Computed values

At the r2SCAN+rVV10 level, the band of the C-C stretch of CH3 bonded to C (mixed with the N-C stretch of CH2 bonded to C and N; the lower in wavenumber of 2 such; one mode per cell) at the reacting site before the step O-H* + (O)2Hf(NEtMe)2* → (O)3Hf(NEtMe)* + HNEtMe (earlier: Hf(NEtMe)4 binds at O-H and loses NEtMe as HNEtMe, then the grafted group loses NEtMe as HNEtMe to another O-H) on amorphous SiO2 with 4.1 OH per nm² (1.5 nm² cell) (remark: not checked against measurements; one small patch, and a learned potential made the glass) shows an IR intensity per cell from the dynamic dipole normal to the surface of 0.6 km/mol.

According to r2SCAN+rVV10, the band of the Si-N stretch of NH2 bonded to Hf and Si (the higher in wavenumber of 2 such; one mode per cell) at the reacting site before the step N-HfCl2(NH2)* + NH3 → N-HfCl(NH2)2* + HCl (earlier: HfCl4 binds at N-H and loses Cl as HCl, then NH3 replaces the grafted group's Cl with NH2, releasing HCl) on β-Si₃N₄(0001) with 6.0 NH₂/nm² and 6.0 NH/nm² (1.5 nm² cell) (remark: not checked against measurements) has an IR intensity per cell from the dynamic dipole normal to the surface of 65 km/mol.

At the r2SCAN+rVV10 level, the band of the antisymmetric Si-O stretch of O bonded to two Si (one mode per cell) at the reacting site after the step O-H* + SiMe3(NMe2) → O-SiMe3* + HNMe2 on OH/Si(111) at 1 ML coverage (one OH atop each surface Si) (1.2 nm² cell) (remark: not checked against measurements; an idealized termination; the product may have lower forms) shows an IR intensity per cell from the dynamic dipole normal to the surface of 300 km/mol.

According to r2SCAN+rVV10, the band of the Hf-O stretch of O bonded to Hf and Mo (mixed with the antisymmetric Hf-O stretch of OH bonded to two Hf; one mode per cell) at the reacting site after the step O-H* + MoO2Cl2 → O-MoO2Cl* + HCl on hydroxylated m-HfO₂(001) (7.6 μ-OH per nm²) (1.1 nm² cell) (remark: not checked against measurements; the product may have lower forms; less sure, as it couples to atoms that were held) has an IR intensity per cell from the dynamic dipole normal to the surface of 2.4 km/mol.

At the rev-vdW-DF2 level, the band of the Ga-O stretch of OH bonded to Ga (the lower in wavenumber of 2 such; one mode per cell) at the reacting site before the step O-GaMe2* + H2O → O-GaMe(OH)* + CH4 (earlier: GaMe3 binds at O-H and loses Me as CH4) on amorphous InGaZnO4 with 6.9 OH per nm² (1.2 nm² cell) (remark: not checked against measurements; one small patch, and a learned potential made the glass) shows an IR intensity per cell from the dynamic dipole normal to the surface of 5.3 km/mol.